DFT results

compound	space group	case	theory	result	lab value
CsRbPtCl6	F-43m	at 8 GPa	DFT (PBEsol)	lattice constant a 9.213 Å; density 5.318 g/cm³; mean distance to the nearest neighbour 2.510 Å; shortest distance from Cs to its first shell of neighbours 3.257 Å; longest distance from Cs to its first shell of neighbours 3.257 Å; change in volume -22.95 %	-
ordered Ge1.5Si1.5N4	C2	+2.4% uniaxial strain along [100]	DFT (PBE)	lattice constant a 9.657 Å; lattice constant b 6.601 Å; lattice constant c 6.703 Å; density 4.558 g/cm³; mean distance to the nearest neighbour 1.778 Å; shortest distance from Ge to its first shell of neighbours 1.849 Å	-
HfZr2O6	I4/mmm	-	DFT (PBE)	lattice constant a 3.608 Å; lattice constant c 15.31 Å; density 7.614 g/cm³; mean distance to the nearest neighbour 2.207 Å	-
FeCoB	Fmmm	+1.6% biaxial strain in the (100) plane	DFT (PBEsol)	lattice constant a 4.072 Å; lattice constant b 7.051 Å; lattice constant c 7.250 Å; density 8.015 g/cm³; mean distance to the nearest neighbour 2.110 Å; shortest distance from Co to its first shell of neighbours 2.131 Å	-
Heusler VCo2Sn	-	-	DFT (PBE)	lattice constant a 6.021 Å; density 8.751 g/cm³; mean distance to the nearest neighbour 2.607 Å	a = 5.98 Å (L2_1)
Na2TaNbO6	R3	at 4 GPa	r2SCAN meta-GGA	lattice constant a 5.437 Å; lattice constant c 13.55 Å; density 5.972 g/cm³; mean distance to the nearest neighbour 1.994 Å; mean distance from the Na site to its 6 nearest neighbours 2.440 Å	-
TiTaNbAl9	Fmm2	-	r2SCAN meta-GGA	lattice constant a 5.413 Å; lattice constant b 8.555 Å; lattice constant c 16.23 Å; density 4.989 g/cm³; mean distance to the nearest neighbour 2.698 Å; shortest distance from Ta to its first shell of neighbours 2.707 Å	-
Ti2CSi	R-3m	at 2 GPa	DFT (PBE)	lattice constant a 3.043 Å; lattice constant c 19.39 Å; density 4.352 g/cm³; mean distance to the nearest neighbour 2.260 Å	-
RbKDy2S4	C2/m	-1% biaxial strain in the (001) plane	DFT (PBE)	lattice constant a 15.08 Å; lattice constant b 4.036 Å; lattice constant c 7.102 Å; density 4.493 g/cm³; mean distance to the nearest neighbour 2.882 Å; shortest distance from K to its first shell of neighbours 3.224 Å	-
WMoO5	Amm2	-1% biaxial strain in the (100) plane	DFT (PBE)	lattice constant a 3.815 Å; lattice constant b 3.740 Å; lattice constant c 12.95 Å; density 6.468 g/cm³; mean distance to the nearest neighbour 1.900 Å; shortest distance from Mo to its first shell of neighbours 1.884 Å	-
Heusler MgNi2In	Fm-3m	-	DFT (PBE)	lattice constant a 6.188 Å; density 7.190 g/cm³; mean distance to the nearest neighbour 2.680 Å; shortest distance from In to its first shell of neighbours 2.680 Å; longest distance from In to its first shell of neighbours 2.680 Å	a = 6.167 Å (Cu2MnAl type)
ordered Si0.25Ge0.75O2	Immm	+1.5% biaxial strain in the (001) plane	DFT (PBEsol)	lattice constant a 5.759 Å; lattice constant b 6.260 Å; lattice constant c 6.160 Å; density 5.593 g/cm³; mean distance to the nearest neighbour 1.852 Å; shortest distance from O to its first shell of neighbours 1.797 Å	-
Rb4TiPtBr12	P-3m1	-	DFT (PBEsol)	lattice constant a 7.262 Å; lattice constant c 12.65 Å; density 4.436 g/cm³; mean distance to the nearest neighbour 2.725 Å	-
Al5C3N	P63/mmc	-	DFT (PBEsol)	lattice constant a 3.332 Å; lattice constant c 20.83 Å; density 3.068 g/cm³; mean distance to the nearest neighbour 1.955 Å; shortest distance from N to its first shell of neighbours 1.924 Å; longest distance from N to its first shell of neighbours 2.003 Å	Al5C3N (P63mc): density 3.039 g/cm³ (X-ray density, X-ray diffraction)
Ni4AuCuSn2	R-3m	+1.5% biaxial strain in the (0001) plane	DFT (PBEsol)	lattice constant a 4.300 Å; lattice constant c 20.68 Å; density 11.03 g/cm³; mean distance to the nearest neighbour 2.522 Å; shortest distance from Cu to its first shell of neighbours 2.494 Å; longest distance from Cu to its first shell of neighbours 2.611 Å	-
HfZrGe2O8	P2	-0.5% biaxial strain in the (100) plane	r2SCAN meta-GGA	lattice constant a 5.440 Å; lattice constant b 5.420 Å; lattice constant c 5.594 Å; density 6.191 g/cm³; mean distance to the nearest neighbour 1.905 Å; shortest distance from Hf to its first shell of neighbours 2.030 Å	-
ZrSiC2	P63mc	-	DFT (PBEsol)	lattice constant a 3.285 Å; lattice constant c 11.22 Å; density 4.539 g/cm³; mean distance to the nearest neighbour 1.972 Å	-
Tl2SnTe3	C2/m	-2.4% biaxial strain in the (001) plane	rev-vdW-DF2	lattice constant a 23.78 Å; lattice constant b 4.259 Å; lattice constant c 8.196 Å; density 7.303 g/cm³; mean distance to the nearest neighbour 2.990 Å; shortest distance from Te to its first shell of neighbours 2.759 Å	unstrained Tl2SnTe3 (orthorhombic, Pnma): density 7.6 g/cm³ (calculated from lattice parameters, X-ray density)
SiGe	R-3m	+0.5% biaxial strain in the (0001) plane	DFT (PBEsol)	lattice constant a 3.952 Å; lattice constant c 19.18 Å; density 3.868 g/cm³; mean distance to the nearest neighbour 2.381 Å; shortest distance from Ge to its first shell of neighbours 2.415 Å; longest distance from Ge to its first shell of neighbours 2.464 Å	-
Mo3S5Te	-	two-dimensional crystal	DFT (PBEsol)	lattice constant a 5.521 Å; mean distance to the nearest neighbour 2.425 Å; height between the outermost atoms 3.499 Å; shortest distance from Te to its first shell of neighbours 2.698 Å; longest distance from Te to its first shell of neighbours 2.698 Å	-
Cs2AgNiF6	R-3m	-	PBE+U	lattice constant a 6.313 Å; lattice constant c 31.05 Å	-
Hf4SSe6Te	Pm	+2.4% biaxial strain in the (001) plane	PBE+D3(BJ)	lattice constant a 6.580 Å; lattice constant b 3.804 Å; lattice constant c 12.19 Å; density 7.335 g/cm³; mean distance to the nearest neighbour 2.663 Å; shortest distance from S to its first shell of neighbours 2.555 Å	-
SnGe4SeTe4	R3m	-	DFT (PBEsol)	lattice constant a 4.170 Å; lattice constant c 52.38 Å; density 6.306 g/cm³; mean distance to the nearest neighbour 2.837 Å; shortest distance from Te to its first shell of neighbours 2.835 Å; longest distance from Te to its first shell of neighbours 3.118 Å	-
NbRuB	P-62m	-3% uniaxial strain along [11-20]	DFT (PBE)	lattice constant a 6.264 Å; lattice constant c 3.292 Å; density 9.272 g/cm³; mean distance to the nearest neighbour 2.348 Å; shortest distance from Ru to its first shell of neighbours 2.224 Å; longest distance from Ru to its first shell of neighbours 2.808 Å	-